Simulation summary

A Zn atom (neighbours O at 1.91, 2.06, 2.06 and 2.22 Å; H at 1.61 Å; nearest metal In at 2.94 Å; 1.61 Å from the defect) at interstitial H (charge 0; as H on metal; nearest metals Zn at 1.6 Å, In at 2.0 Å, Zn at 2.5 Å, Zn at 2.7 Å and Ga at 3.0 Å) in glassy InGaZnO₄ was studied in LAK on r2SCAN geometries (remark: a learned potential made the glass; the structure isn't a minimum in HSE06; this form is never the stable one in HSE06), where its site-projected s spin magnetisation (PAW sphere) equals -0.001 electrons, its p contribution to the atom's net spin in its projector augmented-wave (PAW) sphere equals -0.006 electrons and its nd↑ − nd↓ in the atom's PAW sphere equals 0.094 electrons.